α-cristobalite SiO2(101) with 4.9 single silanols per nm², reaction O-Cu(hfac)* + N2H4 → O-Cu(NHNH2)* + Hhfac (co-reactant's ligand exchange; following O-H* + Cu(hfac)2 → O-Cu(hfac)* + Hhfac; the grafted Cu is bonded to one O of the surface), 1.63 nm² cell by transition-state theory on HSE06-D3(BJ)//r2SCAN+rVV10 with a ωB97M-V cluster correction (remark: r2SCAN+rVV10 missed its lab check on barriers) → log10 of the rate of crossing the barrier in s⁻¹ (from the gas at 1 Torr, per free site, 400 °C) -2.5, log10 of the rate constant of crossing the barrier in s⁻¹ (from the adsorbed state, 100 °C) -13.5, log10 of the rate constant of crossing the barrier in s⁻¹ (from the adsorbed state, 200 °C) -7.8, log10 of the rate constant of crossing the barrier in s⁻¹ (from the adsorbed state, 300 °C) -4.1, log10 of the rate constant of crossing the barrier in s⁻¹ (from the adsorbed state, 400 °C) -1.5